DFT results

InGaZnO₄ (amorphous, low density, 4.75 g/cm³), Ga atom (neighbours O at 1.85, 1.87 and 1.89 Å; H at 1.63 Å; nearest metal Ga at 2.81 Å; 1.63 Å from the defect) at an O vacancy holding one H (charge +1; as H on metal; the missing O was bonded to 1 Ga and 2 Zn; nearest metals Ga at 1.8 Å, Zn at 2.1 Å, Zn at 2.8 Å, In at 3.1 Å and Ga at 3.7 Å) by LAK ΔSCF on r2SCAN geometries (remark: not checked against measurements; a learned potential made the glass; without the cell's charged background, about 0.2 eV higher per unit of positive charge) => ΔEB(Ga 2p) with respect to the pristine-film Ga average 0.94 eV